r2SCAN run on hexagonal MgNi3Sn2 (P6/mmm) finished: σ_abs/V for a small spherical nanoparticle in water at λ = 400–700 nm = 21 μm²/μm³, σ_abs/V for a small spherical nanoparticle in water at λ = 700–1350 nm = 5.6 μm²/μm³
r2SCAN run on V3WMn2 (P4/mmm) finished: σ_abs/V for a small spherical nanoparticle in water at λ = 400–700 nm = 10 μm²/μm³, σ_abs/V for a small spherical nanoparticle in water at λ = 700–1350 nm = 3.6 μm²/μm³
r2SCAN run on tetragonal LaScMg2 (P4/mmm) finished: σ_abs/V for a small spherical nanoparticle in water at λ = 400–700 nm = 25 μm²/μm³, σ_abs/V for a small spherical nanoparticle in water at λ = 700–1350 nm = 5.2 μm²/μm³
r2SCAN run on CaIrPtGa2 (P4/nmm) finished: σ_abs/V for a small spherical nanoparticle in water at λ = 400–700 nm = 20 μm²/μm³, σ_abs/V for a small spherical nanoparticle in water at λ = 700–1350 nm = 5.7 μm²/μm³
r2SCAN run on cubic La4IrZn (F-43m) finished: σ_abs/V for a small spherical nanoparticle in water at λ = 400–700 nm = 21 μm²/μm³, σ_abs/V for a small spherical nanoparticle in water at λ = 700–1350 nm = 3.6 μm²/μm³
r2SCAN run on MgZrZn3 (Cmcm) finished: σ_abs/V for a small spherical nanoparticle in water at λ = 400–700 nm = 14 μm²/μm³, σ_abs/V for a small spherical nanoparticle in water at λ = 700–1350 nm = 4.4 μm²/μm³
r2SCAN run on Mg2PdSn (P63/mmc) finished: σ_abs/V for a small spherical nanoparticle in water at λ = 400–700 nm = 13 μm²/μm³, σ_abs/V for a small spherical nanoparticle in water at λ = 700–1350 nm = 4.4 μm²/μm³
r2SCAN run on hexagonal BaSrAu4 (P6/mmm) finished: σ_abs/V for a small spherical nanoparticle in water at λ = 400–700 nm = 22 μm²/μm³, σ_abs/V for a small spherical nanoparticle in water at λ = 700–1350 nm = 13 μm²/μm³
r2SCAN run on tetragonal Pd9In2Sb (P4/mmm) finished: σ_abs/V for a small spherical nanoparticle in water at λ = 400–700 nm = 14 μm²/μm³, σ_abs/V for a small spherical nanoparticle in water at λ = 700–1350 nm = 3.2 μm²/μm³
r2SCAN run on tetragonal MgRuGe (I4mm) finished: σ_abs/V for a small spherical nanoparticle in water at λ = 400–700 nm = 8.6 μm²/μm³, σ_abs/V for a small spherical nanoparticle in water at λ = 700–1350 nm = 1.8 μm²/μm³
r2SCAN run on tetragonal YAu2 (I4/mmm) finished: σ_abs/V for a small spherical nanoparticle in water at λ = 400–700 nm = 18 μm²/μm³, σ_abs/V for a small spherical nanoparticle in water at λ = 700–1350 nm = 5.9 μm²/μm³
r2SCAN run on MnFe3B4 (Pmm2) finished: σ_abs/V for a small spherical nanoparticle in water at λ = 400–700 nm = 16 μm²/μm³, σ_abs/V for a small spherical nanoparticle in water at λ = 700–1350 nm = 6.0 μm²/μm³